With RPBE ΔSCF on r2SCAN+rVV10 geometries, we obtain for a Mg atom (bonded to 4 C, and to 3 Mo of the surface) of intact adsorbed MgCp2 on clean (110) surface of molybdenum (coverage 0.89 × 10¹⁴ cm⁻²) (remark: not checked against measurements; partly dissociated, with a bond stretched by over 18%) a core-level Mg 2p3/2 binding-energy shift (relative to Mg bonded to 10 C in gaseous MgCp2, after adding the adsorbate-free surface's work function) of -2.31 eV. Calculations on a surface Mg atom (bonded to 5 O, and to N of the adsorbate; 0.1 Å above the adsorbate-free surface's top heavy atom; one of 2 alike) beside intact adsorbed SiH2(NHtBu)2 on clean (100) surface of MgO (coverage 0.71 × 10¹⁴ cm⁻²) with r2SCAN ΔSCF on r2SCAN+rVV10 geometries (remark: its lab check passed, but had no case like this) yield a core-level Mg 2p3/2 binding-energy shift (relative to the substrate's own line) of 0.59 eV, an initial-state part of the Mg 2p3/2 shift (relative to the substrate's own line) of 0.50 eV and a final-state (screening) part of the Mg 2p3/2 shift (relative to the substrate's own line) of 0.09 eV.